DFT results

compound  symmetry  case  method  remark  calculated band-gap energy [eV]  measured
GeSiO₄  #65  (001) plane strained biaxially by -2%  DFT-HSE06  -  5.59  -
rhombohedral arsenic telluride  -  uniaxial strain ∥ [0001]: -4.5%  r2SCAN+D3(BJ)  doubtful: the gap is so narrow that the bands may be crossed or inverted  0.06  unstrained As2Te3 (C2/m): band gap = 1.0 eV (298 K)
Cr₆PdPtN₂  #225  -  optB88-vdW  -  0.00  -
Ag₂CrInO₄  #12  -  evGW@r2SCAN  not the ground state  2.16  -